- LiCeCuP2 (P3m1): r2SCAN shifted to the HSE06 gap refractive index at long wavelengths 3.90, electronic permittivity 15.2, refractive index at 589 nm 4.89, birefringence at long wavelengths 0.110, birefringence at 589 nm 0.416, onset of direct absorption at 1 per μm 1.50 eV
- RbBe2MnCl8 (P-1): r2SCAN+U+rVV10 shifted to the HSE06 gap refractive index at long wavelengths 2.15, electronic permittivity 4.62, refractive index at 589 nm 1.63, birefringence at long wavelengths 0.518, birefringence at 589 nm 0.217, onset of direct absorption at 1 per μm 1.21 eV
- Na2Si2O5 (P2_1/c): r2SCAN shifted to the HSE06 gap refractive index at long wavelengths 1.49, electronic permittivity 2.22, refractive index at 589 nm 1.50, birefringence at long wavelengths 0.021, birefringence at 589 nm 0.022, Abbe number 73; vs experiment: refractive index 1.507 (natrosilite (β), at 589 nm, least principal value)
- CH7ClCuN2O6 (Pnma): r2SCAN+rVV10 shifted to the HSE06 gap refractive index at long wavelengths 1.59, electronic permittivity 2.53, refractive index at 589 nm 1.61, birefringence at long wavelengths 0.053, birefringence at 589 nm 0.056, Abbe number 48